amorphous InGaZnO4 of low density (4.75 g/cm³), In atom (bonded to 5 O and 1 H; to 6 O without the defect; 2.13 Å from the defect) at an O vacancy holding two H (charge 0; as two H on metals; the missing O was bonded to 2 In, 1 Ga and 1 Zn; nearest metals In at 2.0 Å, Ga at 2.3 Å, In at 2.5 Å, Zn at 2.5 Å and Zn at 3.4 Å)
functional: DFT-r2SCAN
remark: not checked against measurements; a learned potential made the glass; with the core hole its sign may differ
initial-state In 1s binding-energy shift (relative to its element's mean in the defect-free film): -0.09 eV
initial-state In 1s binding-energy shift (relative to the same atom without the defect): 0.09 eV